First-principles data

formula & space group & system & theory & remark & result \\
\hline
W$_{3}$MoSe$_{5}$Te$_{3}$ & P3m1 & shear strain of +1.5% between the [11$\bar{2}$0] and [0001] directions & rev-vdW-DF2 & - & mean nearest-neighbour distance 2.610 Å; shortest bond length from W to its first coordination sphere 2.562 Å; longest W–neighbour distance in the first coordination sphere 2.717 Å \\
ordered GaP$_{0.6}$As$_{0.4}$ & R3m & cell parameters taken from In$_{5}$P$_{3}$As$_{2}$ & DFT (PBEsol) & - & mean nearest-neighbour distance 2.554 Å; average distance from the Ga site to its 4 nearest neighbors 2.582 Å \\
MnAgRb2F6 & Fm-3m, No. 225 & +1.6% [111] uniaxial strain, lateral dimensions fixed & DFT (PBEsol) & - & mean nearest-neighbour distance 2.206 Å; shortest bond length from Rb to its first coordination sphere 3.039 Å; longest Rb–neighbour distance in the first coordination sphere 3.084 Å \\
VSi$_{2}$ (vanadium disilicide) & I4/mmm & cell parameters taken from WSi$_{2}$ & DFT (PBE) & - & mean nearest-neighbour distance 2.603 Å; average distance from the V site to its 10 nearest neighbors 2.630 Å \\
LiAlI4 & - & sheet & DFT (PBE) & - & mean nearest-neighbour distance 2.794 Å; thickness d from the bottommost to the topmost atom 3.271 Å; unit-cell edge length a 4.109 Å; length of lattice vector b 7.196 Å; average distance from the I site to its 3 nearest neighbors 2.879 Å \\
YFe$_{2}$ & Fd$\bar{3}$m & cell parameters taken from ZrFe$_{2}$ & DFT (PBEsol) & - & mean nearest-neighbour distance 2.593 Å; average distance from the Y site to its 16 nearest neighbors 2.907 Å \\
PtSnS3Se & P3m1 & on the lattice of TaSnS3Se & PBE+D3(BJ) & - & mean nearest-neighbour distance 2.489 Å; average distance from the Pt site to its 6 nearest neighbors 2.390 Å \\
DyZnTl & P6$_{3}$/mmc & cell parameters taken from LaZnTl & DFT (PBEsol) & - & mean nearest-neighbour distance 2.944 Å; average distance from the Dy site to its 12 nearest neighbors 3.353 Å \\
SnCd3Se2Te2 & C2/m & on the lattice of SnGe3Se2Te2 & DFT (PBEsol) & - & mean nearest-neighbour distance 2.836 Å; average distance from the Cd site to its 6 nearest neighbors 2.897 Å \\
Pd$_{3}$Ag$_{3}$Sn$_{2}$ & Pmm2 & shear strain of +6.75% between the [010] and [100] directions & DFT (PBE) & - & mean nearest-neighbour distance 2.814 Å; shortest bond length from Ag to its first coordination sphere 2.837 Å; longest Ag–neighbour distance in the first coordination sphere 3.052 Å \\
SnBiSbSe$_{4}$ & - & two-dimensional (2D) nanosheet & DFT (PBEsol) & - & mean nearest-neighbour distance 2.870 Å; thickness d from the bottommost to the topmost atom 10.40 Å; unit-cell edge length a 4.086 Å; mean first-shell distance at the Se site 2.930 Å \\
SrS (strontium monosulfide) & Fm$\bar{3}$m & cell parameters taken from SrSe & DFT (PBEsol) & - & mean nearest-neighbour distance 3.095 Å; average distance from the S site to its 6 nearest neighbors 3.095 Å \\
NiAuPd$_{2}$In$_{2}$ & P3m1 & cell parameters taken from NiAuCu$_{2}$In$_{2}$ & DFT (PBEsol) & - & mean nearest-neighbour distance 2.632 Å; average distance from the Pd site to its 14 nearest neighbors 2.877 Å \\
SrCaPb$_{2}$O$_{6}$ & P4/mmm & cell parameters taken from SrCaZr$_{2}$O$_{6}$ & DFT (PBEsol) & - & mean nearest-neighbour distance 2.222 Å; average distance from the Pb site to its 6 nearest neighbors 2.057 Å \\
LuRu$_{3}$C & Pm$\bar{3}$m & ε$_{biax}$ = +2.4% in the (110) plane, all other strains zero & DFT (r2SCAN) & - & mean nearest-neighbour distance 2.248 Å; shortest bond length from Lu to its first coordination sphere 2.903 Å; longest Lu–neighbour distance in the first coordination sphere 2.973 Å \\
ScPb2SbO6 & Fm-3m & +4.5% biaxial strain in the (001) plane, other dimensions held & DFT (PBEsol) & - & mean nearest-neighbour distance 2.206 Å; shortest bond length from Sb to its first coordination sphere 1.990 Å; longest Sb–neighbour distance in the first coordination sphere 2.046 Å \\
Sc$_{2}$ReO$_{5}$ & P4/n & cell parameters taken from Y$_{2}$ReO$_{5}$ & DFT (PBEsol) & - & mean nearest-neighbour distance 1.994 Å; average distance from the Sc site to its 8 nearest neighbors 2.395 Å \\
Hf2S3Se & Imm2 & on the lattice of Mo2S3Se & r²SCAN+D3(BJ) & - & mean nearest-neighbour distance 2.456 Å; average distance from the Hf site to its 6 nearest neighbors 2.495 Å \\
Fe$_{2}$CoMn & R3m & ε$_{biax}$ = -1.5% in the (0001) plane, all other strains zero & DFT (PBE) & doubtful & mean nearest-neighbour distance 2.435 Å; shortest bond length from Mn to its first coordination sphere 2.422 Å; longest Mn–neighbour distance in the first coordination sphere 2.479 Å \\
Hf$_{4}$CN$_{2}$ & Cmme & ε$_{biax}$ = +1.6% in the (001) plane, all other strains zero & DFT (PBEsol) & - & mean nearest-neighbour distance 2.239 Å; shortest bond length from C to its first coordination sphere 2.275 Å; longest C–neighbour distance in the first coordination sphere 2.310 Å \\
Sr2SBr2 & Ibam & on the lattice of Sr2SI2 & DFT (PBE) & - & mean nearest-neighbour distance 3.040 Å; average distance from the Br site to its 3 nearest neighbors 3.370 Å \\
W2PtSi3 & Cm & on the lattice of W2GeSi3 & DFT (r2SCAN) & - & mean nearest-neighbour distance 2.573 Å; average distance from the Pt site to its 10 nearest neighbors 2.685 Å \\
SrLuCuS$_{3}$ & Cmcm & ε$_{biax}$ = +3% in the (001) plane, all other strains zero & DFT (r2SCAN) & - & mean nearest-neighbour distance 2.522 Å; shortest bond length from Sr to its first coordination sphere 3.062 Å; longest Sr–neighbour distance in the first coordination sphere 3.169 Å \\
NbSi$_{2}$ (niobium disilicide) & I4/mmm & cell parameters taken from MoSi$_{2}$ & DFT (PBE) & - & mean nearest-neighbour distance 2.610 Å; average distance from the Nb site to its 10 nearest neighbors 2.629 Å \\